crystal  case  theory  remark  E_th (thermochemical, 0 K) [eV]
gas-phase dissociative ionization e⁻ + Pt(CO)2(thf) → Pt(CO)(thf) + CO⁺ + 2 e⁻  thf: tetrahydrofuran  B2GP-PLYP-D3(BJ)//ωB97X-D3(BJ)  not checked against measurements  14.85
gas-phase dissociative electron attachment e⁻ + SnCl3(hfac) → SnCl2(hfac)⁻ + Cl  hfac: hexafluoroacetylacetonato  r2SCAN-D4//ωB97X-D3(BJ)  not checked against measurements  -0.77
gas-phase dissociative electron attachment e⁻ + MgCp2(OH2) → MgCp(OH2) + Cp⁻  -  r2SCAN-D4//ωB97X-D3(BJ)  not checked against measurements  1.55
gas-phase dissociative ionization e⁻ + Co(CO)(NO)(NMe3) → Co(CO)(NMe3) + NO⁺ + 2 e⁻  -  B2GP-PLYP-D3(BJ)//ωB97X-D3(BJ)  not checked against measurements; spin-contaminated; an electronic state is unsure  10.86
the gas-phase dissociative ionization e⁻ + Cr(CO)5(NH3) → Cr(CO)5⁺ + NH3 + 2 e⁻  -  r2SCAN-D4//ωB97X-D3(BJ)  not checked against measurements; the double hybrid and the other functionals disagree; a ground state's spin is unsure  9.66
ion-pair process e⁻ + GeCl3(NiPr2)(g) → GeCl3⁻(g) + NiPr2⁺(g, rearranged) + e⁻  -  r2SCAN-D4//ωB97X-D3(BJ)  not checked against measurements  3.71
gas-phase dissociative electron attachment e⁻ + ZrCl4(NCMe) → ZrCl4⁻ + MeCN  NCMe: acetonitrile  CCSD(T)//ωB97X-D3(BJ)  not checked against measurements  -0.85
the gas-phase ion-pair formation e⁻ + InCl2(iPr-amd) → InCl2⁻ + iPr-amd⁺ (rearranged) + e⁻  iPr-amd: N,N'-diisopropylacetamidinato  B2GP-PLYP-D3(BJ)//ωB97X-D3(BJ)  not checked against measurements  5.90
the gas-phase ion-pair formation e⁻ + WF5(NiPr2) → WF5⁻ + NiPr2⁺ (rearranged) + e⁻  -  r2SCAN-D4//ωB97X-D3(BJ)  not checked against measurements  5.79
electron-induced fragmentation of Mg(OH)(Me-amd) vapor into Mg(OH) + Me-amd⁺ (rearranged) + 2 e⁻  Me-amd: N,N'-dimethylacetamidinato  B2GP-PLYP-D3(BJ)//ωB97X-D3(BJ)  not checked against measurements  12.51
the gas-phase dissociative electron attachment e⁻ + MnCp(CO)(CNMe) → Mn(CO)(CNMe)⁻ + Cp  CNMe: methyl isocyanide  B2GP-PLYP-D3(BJ)//ωB97X-D3(BJ)  not checked against measurements; a ground state's spin is unsure; spin-contaminated  3.29
DD process e⁻ + NbCl5(NC5H5) → NbCl4(NC5H5)⁺ + Cl⁻ + e⁻ in the gas phase  py: pyridine  PBE0-D3(BJ)//ωB97X-D3(BJ)  not checked against measurements  6.45
gas-phase dissociative electron attachment e⁻ + Nb(SiMe3)Cl4 → Nb(SiMe3)Cl3⁻ + Cl  -  ωB97M-V//ωB97X-D3(BJ)  not checked against measurements  0.91
gas-phase dissociative electron attachment e⁻ + CoF(iPr-amd) → Co(iPr-amd) + F⁻  iPr-amd: N,N'-diisopropylacetamidinato  B2GP-PLYP-D3(BJ)//ωB97X-D3(BJ)  not checked against measurements; spin-contaminated; an electronic state is unsure  2.66
F-loss channel forming CF3CFCH2OH⁻ in DEA to gaseous C2F5CH2OH  parent molecule: 2,2,3,3,3-pentafluoro-1-propanol  CCSD(T)//ωB97X-D3(BJ)  not checked against measurements  3.19
gas-phase dissociative ionization e⁻ + Hf(SiH3)(NMe2)3 → Hf(NMe2)3 + SiH3⁺ + 2 e⁻  -  B2GP-PLYP-D3(BJ)//ωB97X-D3(BJ)  not checked against measurements  11.20
dissociative electron ionisation of an isolated Ge(GeH3)Cl3 molecule giving neutral Ge(GeH3)Cl2, Cl⁺ and 2 outgoing electrons  -  CCSD(T)//ωB97X-D3(BJ)  not checked against measurements  16.79
gas-phase dissociative electron attachment e⁻ + ZnEt(iPr) → ZnEt⁻ + iPr  -  CCSD(T)//ωB97X-D3(BJ)  not checked against measurements  1.94
gas-phase ion-pair formation e⁻ + BH(iPr)2 → BH(iPr)⁺ (rearranged) + iPr⁻ + e⁻  -  PBE0-D3(BJ)//ωB97X-D3(BJ)  not checked against measurements  11.00
gas-phase dissociative electron attachment e⁻ + ScEt2(OH) → ScEt2⁻ + OH  -  r2SCAN-D4//ωB97X-D3(BJ)  not checked against measurements  4.88
gas-phase ion-pair formation e⁻ + SeH(NHtBu) → Se(NHtBu)⁺ + H⁻ + e⁻  -  B2GP-PLYP-D3(BJ)//ωB97X-D3(BJ)  not checked against measurements  9.77
gas-phase ion-pair formation e⁻ + GeF(hmds) → GeF⁻ + hmds⁺ (rearranged) + e⁻  hmds: bis(trimethylsilyl)amido  PBE0-D3(BJ)//ωB97X-D3(BJ)  not checked against measurements  8.52
gas-phase dissociative electron attachment e⁻ + PdCl2(tmeda) → PdCl(tmeda)⁻ (rearranged) + Cl  tmeda: tetramethylethylenediamine  B2GP-PLYP-D3(BJ)//ωB97X-D3(BJ)  not checked against measurements  2.29
gas-phase dissociative ionization e⁻ + W(NtBu)2(NMe2) → W(NtBu)2 + NMe2⁺ (rearranged) + 2 e⁻  -  ωB97M-V//ωB97X-D3(BJ)  not checked against measurements; spin-contaminated  9.68